DFT results

We ran hybrid DFT (HSE06) on a silicon–oxygen defect pair (Si_{Ga}–O_{As}) in zinc blende GaAs (F-43m) (charge +1, spin 1/2, about C1 symmetry, nucleus: As with 4 Ga at 2.44 to 2.46 Å, 2.46 Å from the atom with the most spin) (remark: this charge is never the stable one) and found that its ⁷⁵As NQCC is -16.6 MHz, its η is 0.74, its N↑ − N↓ in the atom's Voronoi cell is 0.056 electrons, its net s-electron spin within the atom's projector augmented-wave sphere is 0.004 electrons, its spin-up minus spin-down p occupation in the atom's PAW sphere is 0.021 electrons and its d-orbital spin population in the atom's PAW sphere is 0.002 electrons.